Calculated properties

Compound & Symmetry & System & Method & Result & experiment \\
\hline
monoclinic Mg$_{6}$Pd$_{8}$SbAs & P2/m, no. 10 & -0.5% biaxial strain parallel to (001) & r²SCAN & density of states within about 0.4 eV of the Fermi level 0.314 states/eV per atom; energy relative to the unstrained cell 0.551 meV/atom; mean in-plane stress, positive in tension -1.096 GPa & - \\
Fe3GaC2 & P63/mmc & - & r²SCAN & density of states within about 0.4 eV of the Fermi level 0.541 states/eV per atom; spin polarisation near the Fermi level -54.94 %; shear modulus (Hill average) 64.12 GPa; Young's modulus (Hill average) 174.1 GPa; elastic constant C11 284.0 GPa; elastic constant C12 195.6 GPa & - \\
orthorhombic FeCoPt & Pnma, no. 62 & - & GGA-PBEsol & density of states within about 0.4 eV of the Fermi level 1.171 states/eV per atom; spin polarisation near the Fermi level -34.15 %; shear modulus (Hill average) 70.67 GPa; Young's modulus (Hill average) 192.2 GPa; largest spin moment on one atom 2.707 μB; Poisson's ratio (Hill average) 0.360 & - \\
orthorhombic CdSnSb$_{2}$ & Amm2, no. 38 & - & revTPSS & density of states within about 0.4 eV of the Fermi level 0.236 states/eV per atom & - \\
cubic TiCoNiAl & F$\bar{4}$3m, no. 216 & - & MVS & density of states within about 0.4 eV of the Fermi level 0.467 states/eV per atom; spin polarisation near the Fermi level -0.83 % & - \\
cubic MgIrAgIn & P$\bar{4}$3m, no. 215 & - & MS-PBEl & density of states within about 0.4 eV of the Fermi level 0.357 states/eV per atom & - \\
orthorhombic Au$_{4}$SnGeSb$_{2}$ & Imma, no. 74 & Imma atomic arrangement with 46% mixed pairs & vdW-DF-C09 & density of states within about 0.4 eV of the Fermi level 0.416 states/eV per atom & - \\
tetragonal ZrMn$_{2}$Zn$_{3}$ & P4/mmm, no. 123 & -2% biaxial strain parallel to (001) & N12 & density of states within about 0.4 eV of the Fermi level 0.787 states/eV per atom; largest spin moment on one atom 2.995 μB & - \\
orthorhombic UReB$_{4}$ & Cmmm, no. 65 & - & HSE & density of states within about 0.4 eV of the Fermi level 0.398 states/eV per atom & - \\
tetragonal Sr$_{3}$Sc$_{2}$O$_{7}$ & I4/mmm, no. 139 & - & r²SCAN & density of states within about 0.4 eV of the Fermi level 0.915 states/eV per atom & - \\
trigonal MgMoF$_{6}$ & P$\bar{3}$1c, no. 163 & +0.8% biaxial strain parallel to (0001) & GGA-PBEsol & density of states within about 0.4 eV of the Fermi level 0.512 states/eV per atom; spin polarisation near the Fermi level 100 %; largest spin moment on one atom 1.247 μB; energy relative to the unstrained cell 0.310 meV/atom; mean in-plane stress, positive in tension 0.348 GPa & - \\
B2 FeCo & Pm-3m & - & WC & density of states within about 0.4 eV of the Fermi level 0.870 states/eV per atom; spin polarisation near the Fermi level -64.23 %; largest spin moment on one atom 2.786 μB & ordered moment = 3 μB (CuZn type, for Fe, ordered state) \\